Compound  Space group  System  Functional  Remark  Result
RbNaZn2As2  P-3m1  -  PET-OMat-S (machine-learned potential)  -  C44 12.77 GPa; Hill-averaged Poisson ratio 0.210; polycrystalline longitudinal elastic wave velocity v_l 3.866 km/s; polycrystalline shear wave velocity 2.342 km/s; Θ_D (elastic) 260.0 K
Mg2In3GaO8  R-3m, no. 166  -  MACE-MPA-0 (machine-learned potential)  -  E_form -2.07 eV/atom
AgCuSi  F-43m, no. 216  -  PBEsol  -  lowest zone-centre optic mode frequency (negative when imaginary) 139.7 cm-1; electron-phonon mass enhancement parameter λ 0.403; electron mean free path λ (300 K) 11.08 nm
Sr4BaS5  I4/mmm, no. 139  -  r2SCAN  -  volume per atom 28.8 A^3/atom
Au2ZnSnSTe3  Cm  -  PET-OMat-S (machine-learned potential)  -  E_form -0.19 eV/atom
CaZnAl  Imma, no. 74  -  PBEsol  -  E_form -0.31 eV/atom
TiAlC  P4/nmm, no. 129  -  PBEsol  -  in-plane ρλ product 9.550 10⁻¹⁶ Ω m²; ρ_0λ along c 8.200 10⁻¹⁶ Ω m²; Hill-averaged Poisson ratio 0.394
Ta2Pd  I4/mcm, no. 140  -  PET-MAD-S 1.6 (machine-learned potential)  -  volume per atom 17.3 A^3/atom
HfW2N  P4/nmm, no. 129  -  PBEsol  -  E_form -0.88 eV/atom
KRbMg2As2  P4mm, no. 99  -  r²SCAN+D3(BJ)  doubtful: it includes the strain energy of another functional's geometry  E_form -0.85 eV/atom
InGa2BAsP3  Cm  -  vdW-DF2  -  effective mass of electrons 0.16 m_0
RbKS5  Cm, no. 8  in the RbKSe5 lattice  r2SCAN  -  static dielectric constant 8.8
Ti2AlAg  P4/mmm  -  MACE-MPA-0 (machine-learned potential)  -  lowest zone-centre optic mode frequency (negative when imaginary) 138.2 cm-1
Be5SSe4  R3m, no. 160  -  r²SCAN+D3(BJ)-ATM+SOC  -  harmonic average of the effective mass of holes over crystal directions 0.404 m_0
ScMg3AlO6  R3m  -  GAM  doubtful: it includes the strain energy of another functional's geometry  E_form -2.48 eV/atom
HfVInN  P-3m1  -  PBEsol  -  volume per atom 14.7 A^3/atom
Ba2RhVO6  Fm-3m, no. 225  -  AM05  -  volume per atom 12.3 A^3/atom
Cs4KNaAt6  C2/m, no. 12  -  r²SCAN-L  doubtful: it includes the strain energy of another functional's geometry  mixing energy relative to Cs2KAt3 and Cs2NaAt3 in the P-3m1 structure 1.598 meV/atom
PbSiN2  I-42d, no. 122  -  r²SCAN+rVV10  -  volume per atom 13.5 A^3/atom
MoPt2Cu  Pmmm, no. 47  -  EAM (force field)  -  bulk modulus K 207 GPa
Nb11Cu  Immm  -  HSE06  -  E_form 0.05 eV/atom
Ni5GeAl  P4/mmm, no. 123  -  r2SCAN  -  density of states N(E) averaged over approximately E_F ± 0.2 eV 0.952 states/eV per atom
LuGaTe3  Cmc2_1, no. 36  -  HSE06+D3(BJ)  -  bulk modulus K 32 GPa
GeSi2  P-3m1, no. 164  external pressure of 1 GPa  r2SCAN  -  theoretical minimum direct band gap 1.566 eV